optB88-vdW run on Fe-Ru compound FeRu (space group Fd3̄m, no. 227), (001) facet, t_film = 3.7 Å (remark: not the ground state) finished: net moment = 1.44 μB/atom
DFT-PBEsol run on BeFeNiSi, (110) film, about 8 Å thick, with Mg for the outermost Be (remark: doubtful) finished: net moment = 0.11 μB/atom
BLYP run on manganese platinum antimonide (MnPtSb) (space group F4̄3m, no. 216), (110) facet, t_film = 11.0 Å finished: net moment = 1.34 μB/atom
DFT-PBEsol run on CoFe (space group R-3m), (10-10) surface, 3.6 Å film (remark: doubtful) finished: net moment = 2.26 μB/atom